DFT results

Within transition-state theory on optB88-vdW//r2SCAN+rVV10, the reaction Si2Cl6 → Si(SiCl3)Cl2* + Cl* at a full inhibitor layer of butanethiol (bound by BuSH → C4H9S* + ½ H2; 6.1 per nm²) on clean copper (111) surface (surface cell area 1.48 nm², p = 10 Pa) (remark: not checked against measurements; a surface atom is drawn up, over an unknown barrier; from a constrained structure, not a true saddle; its electronic state is in doubt; with estimated vibrations) is found to have an Arrhenius activation energy of the reaction from the adsorbed state at 400 °C of 2.21 eV, a log k (base 10, k in s⁻¹) for the surface reaction from the adsorbed state at 400 °C of -3.5 and a log10 of the reaction probability per impingement at T = 400 °C of -17.3.
Within transition-state theory on ωB97M-V//r2SCAN+rVV10, the reaction N-H* + Mo(NtBu)2(NMe2)2 → N-Mo(NtBu)2(NMe2)* + HNMe2 (Mo(NtBu)2(NMe2)2 = bis(tert-butylimido)bis(dimethylamido)molybdenum) at a full inhibitor layer of acetic acid (bound by AcOH + NH2* → C2H3O2* + NH3; 4.3 per nm²) on amorphous Si3N4 with 4.3 NH2 and 4.3 NH per nm² (1.16 nm² cell, gas at 10 Pa) (remark: not checked against measurements; an unconfirmed saddle; crowded by its periodic images; its edge-sharing tetrahedra may be unusually reactive; one patch of a glass that a learned potential made; the slab has a lower form; with estimated vibrations) is found to have an Arrhenius activation energy of the reaction from the adsorbed state at 250 °C of 1.99 eV and a log k (base 10, k in s⁻¹) for the surface reaction from the adsorbed state at 250 °C of -8.5.
The reaction [C2H3O2]* + MoOCl4 → Cl* + [C2H3O2]MoOCl3* at a full inhibitor layer of acetic acid (bound by AcOH → C2H3O2* + ½ H2; 5.6 per nm²) on bare (100) face of TiN (surface cell area 1.78 nm², p = 10 Pa) was studied in transition-state theory on rev-vdW-DF2//r2SCAN+rVV10 (remark: not checked against measurements; an unconfirmed saddle; each molecule is taken to wait as the bound ion; the adsorbed precursor is ionized, so this holds only at about one per cell; with estimated vibrations), where its Arrhenius activation energy of the reaction from the adsorbed state at 400 °C equals 2.31 eV, its log k (base 10, k in s⁻¹) for the surface reaction from the adsorbed state at 400 °C equals -6.4 and its log10 of the forward turnover frequency in s⁻¹ at 400 °C, neglecting the reverse reaction equals -7.2.
The reaction Hf(NMe2)4 → C8H23HfN4* + H* (by C-H scission; Hf(NMe2)4 = tetrakis(dimethylamido)hafnium) at a full inhibitor layer of chlorotrimethylsilane (bound by SiMe3Cl → SiC3H9* + Cl*; 2.0 per nm²) on clean tungsten (110) surface (surface cell area 1.48 nm², p = 10 Pa) was studied in transition-state theory on r2SCAN+rVV10 (remark: not checked against measurements; the inhibitors move aside, over an unknown barrier; with estimated vibrations), where its Arrhenius activation energy of the reaction from the adsorbed state at 250 °C equals 0.74 eV, its base-10 logarithm of the Arrhenius A factor for reaction from the adsorbed precursor state in s⁻¹ at 250 °C equals 8.5, its log k (base 10, k in s⁻¹) for the surface reaction from the adsorbed state at 250 °C equals 1.4 and its log10 of the reaction probability per impingement at T = 250 °C equals -9.6.
Within transition-state theory on optB88-vdW//r2SCAN+rVV10, the reaction aniline → NHPh* + H* (by N-H scission) on bare Ru(0001) (1.01 nm² cell, gas at 10 Pa) (remark: r2SCAN+rVV10 missed its lab check on sticking probabilities; with estimated vibrations) is found to have an Arrhenius activation energy of the reaction from the adsorbed state at 250 °C of 0.76 eV, a log k (base 10, k in s⁻¹) for the surface reaction from the adsorbed state at 250 °C of 5.9, a log10 of the backward rate constant (s⁻¹) at 250 °C of 5.1 and a log10 of the reaction probability per impingement at T = 250 °C of 0.0.
Within transition-state theory on rev-vdW-DF2//r2SCAN+rVV10, the reaction O-H* + MoO2Cl2 → O-MoO2Cl* + HCl at a full inhibitor layer of butylamine (bound by BuNH2 + OH* → C4H10N* + H2O; 3.6 per nm²) on amorphous Al₂O₃ with 7.2 OH/nm² (surface cell area 1.11 nm², p = 10 Pa) (remark: not checked against measurements; an unconfirmed saddle; one patch of a glass that a learned potential made; the slab has a lower form; with estimated vibrations) is found to have an Arrhenius activation energy of the reaction from the adsorbed state at 400 °C of 0.66 eV, a log k (base 10, k in s⁻¹) for the surface reaction from the adsorbed state at 400 °C of 8.3, a log10 of the backward rate constant (s⁻¹) at 400 °C of 12.0 and a log10 of the reaction probability per impingement at T = 400 °C of -3.8.
The reaction [C2H3O2]* + HfCp2Me2 → Me* + [C2H3O2]Hf(C5H5)2Me (HfCp2Me2 = bis(cyclopentadienyl)dimethylhafnium) at a full inhibitor layer of acetic acid (bound by AcOH + OH* → C2H3O2* + H2O; 3.4 per nm²) on amorphous SiO₂ with 4.1 OH/nm² (surface cell area 1.45 nm², p = 10 Pa) was studied in transition-state theory on r2SCAN+rVV10 (remark: not checked against measurements; a higher saddle may lie on the way; an unconfirmed saddle; one patch of a glass that a learned potential made; the slab has a lower form; with estimated vibrations), where its Arrhenius activation energy of the reaction from the adsorbed state at 250 °C equals 1.12 eV, its base-10 logarithm of the Arrhenius A factor for reaction from the adsorbed precursor state in s⁻¹ at 250 °C equals 12.0, its log k (base 10, k in s⁻¹) for the surface reaction from the adsorbed state at 250 °C equals 1.2, its log10 of the backward rate constant (s⁻¹) at 250 °C equals -6.3 and its log10 of the reaction probability per impingement at T = 250 °C equals -9.9.
The reaction [C6H5S]* + Hf(NMe2)4 → NMe2* + [C6H5S]Hf(NMe2)3 (Hf(NMe2)4 = tetrakis(dimethylamido)hafnium) at a full inhibitor layer of benzenethiol (bound by PhSH + OH* → C6H5S* + H2O; 4.2 per nm²), less one molecule per cell, on amorphous HfO₂ with 6.7 OH/nm² (surface cell area 1.19 nm², p = 10 Pa) was studied in transition-state theory on rev-vdW-DF2//r2SCAN+rVV10 (remark: not checked against measurements; from a constrained structure, not a true saddle; one patch of a glass that a learned potential made; the true top may be higher; with estimated vibrations), where its Arrhenius activation energy of the reaction from the adsorbed state at 250 °C equals 0.24 eV, its log k (base 10, k in s⁻¹) for the surface reaction from the adsorbed state at 250 °C equals 6.9, its log10 of the backward rate constant (s⁻¹) at 250 °C equals 10.7 and its log10 of the reaction probability per impingement at T = 250 °C equals -6.2.